Simulation summary

one Cd atom on suspended single-layer 1T-HfS$_{2}$ with a closest-spaced pair of V_S, one per face, as adsorbed; r2SCAN+rVV10 (remark: the spin state depends on the k-mesh); Cd magnetic moment (Hirshfeld): 0.10 μ_B; net magnetic moment (spin): 0.0 μ_B
one Cd atom on suspended single-layer 1T-TiS$_{2}$ with a closest-spaced pair of V_S, one per face, as adsorbed; r2SCAN+rVV10 (remark: the spin state depends on the k-mesh); Cd magnetic moment (Hirshfeld): 0.00 μ_B; net magnetic moment (spin): 4 μ_B